GaAl2P2Sb (P3m1) by PET-OMat-S (machine-learned potential) => energy of formation -0.32 eV per atom
GaAl6N7 (R3m), +1% biaxial strain in the (0001) plane by DFT (PBE) => computed band gap 2.91 eV
BaSrTi2O6 (P4/mmm), +3% biaxial strain in the (001) plane by HSE06 hybrid DFT => computed band gap 3.03 eV [experiment: Ba0.5Sr0.5TiO3 (alloy, Pm-3m): optical gap = 3.05 eV (film, spin-coated at 5500 rpm on Si(100), annealed 850 C, reflectance Tauc plot)]
GeBi3GaTe7 (No. 156) by vdW-DF2 (remark: doubtful: it includes the strain energy of another functional's geometry) => energy of formation -0.13 eV per atom